- orthorhombic AuPd3Am4 (Pmm2, #25): r²SCAN number of electrons in occupied 6d states per Am atom 1.7, americium 6d band centre (filled states only, Fermi level at zero) -2.42 eV, number of electrons in occupied 5f states per Am atom 6.7, americium 5f band centre (filled states only, Fermi level at zero) -0.49 eV, number of electrons in occupied 4d states per Pd atom 9.3, palladium 4d band centre (filled states only, Fermi level at zero) -3.10 eV